Computed values

Crystal; Symmetry; System; Functional; Remark; Result
NiZnGa; P42/mmc; -; r²SCAN; -; density of states N(E) averaged over approximately EF ± 0.4 eV 0.352 states/eV per atom
Lu4As2SbBi; No. 10; -; GGA-PBEsol; -; density of states N(E) averaged over approximately EF ± 0.4 eV 0.196 states/eV per atom
CrAu3; I4/mmm; neutral Cr vacancy, 32-atom cell; r2SCAN+rVV10; -; "density of states N(E) averaged over approximately EF ± 0.4 eV 0.292 states/eV per atom; spin polarization near the Fermi level -3.25 %; total spin moment per cell 4.476 Bohr magnetons; maximum local spin moment 3.945 Bohr magnetons"
B2 MnPd; Pm-3m; V substituting for Mn, 1 in 16; GGA-PBEsol; "not the ground state; doubtful: the run may have ended in a false, metastable or unconverged electronic or spin state"; "density of states N(E) averaged over approximately EF ± 0.4 eV 0.702 states/eV per atom; spin polarization near the Fermi level -22.93 %; total spin moment per cell 68.04 Bohr magnetons"